Rb2TlZn2F7 (I4/mmm) was studied in r²SCAN, where its distance to the next valence band equals 0.55 eV.
CaTiN2 (R-3m) was studied in r²SCAN, where its distance to the next valence band equals 0.00 eV.
K3ClF2 (Immm) was studied in r2SCAN+rVV10, where its distance to the next valence band equals 0.22 eV.
MgC₂ (P4₂/mnm) was studied in r²SCAN, where its distance to the next valence band equals 0.00 eV.
Within r²SCAN, Bi₂ZnPdO₆ (R3) is found to have a distance to the next valence band of 0.30 eV.
Within r2SCAN+rVV10, Cs7O2Br3 (I4/mmm) is found to have a distance to the next valence band of 0.00 eV.
Within r²SCAN, HoP5O14 (C2/c) is found to have a distance to the next valence band of 0.00 eV.
TmAgSe₂ (P2₁2₁2₁) was studied in r²SCAN, where its distance to the next valence band equals 0.28 eV.
SrAg2PbBr6 (R-3) was studied in r2SCAN+rVV10, where its distance to the next valence band equals 0.12 eV.
Within r2SCAN+rVV10, RbBa4Sb3O (I4/mcm) is found to have a distance to the next valence band of 0.00 eV.
Within r2SCAN+rVV10, C₉H₁₂N₄O (P1̄) is found to have a distance to the next valence band of 0.15 eV.
Within r²SCAN, KUSiO₅(OH) (P2₁) is found to have a distance to the next valence band of 0.00 eV.
Rb₂MgCdAs₂ (P4̄m2) was studied in r2SCAN+rVV10, where its distance to the next valence band equals 0.00 eV.
Li₂HfSe₂S (Immm) was studied in r²SCAN, where its distance to the next valence band equals 0.09 eV.
Within r²SCAN, ν-SmBO₃ is found to have a distance to the next valence band of 0.10 eV.
Within r²SCAN, SrCdTi2O6 (C2/c) is found to have a distance to the next valence band of 0.14 eV.
α-La₂S₃ was studied in r2SCAN+rVV10, where its distance to the next valence band equals 0.15 eV.
La₉InGe₃S₂₁ (R3) was studied in r²SCAN, where its distance to the next valence band equals 0.00 eV.
Within r²SCAN, Na3Y2(BO3)3 (Amm2) is found to have a distance to the next valence band of 0.14 eV.
Within r²SCAN, AgAuGa₂S₄ (I4̄) is found to have a distance to the next valence band of 0.22 eV.
Within r2SCAN+rVV10, KLiIn₂Br₈ (I4̄m2) is found to have a distance to the next valence band of 0.00 eV.
Within r²SCAN, Al₄C₂SeS (I4̄) is found to have a distance to the next valence band of 0.00 eV.
TbHoNCl3 (C2/m) was studied in r2SCAN+rVV10, where its distance to the next valence band equals 0.52 eV.
C₁₁H₉NO₄ (P1̄) was studied in r2SCAN+rVV10, where its distance to the next valence band equals 0.26 eV.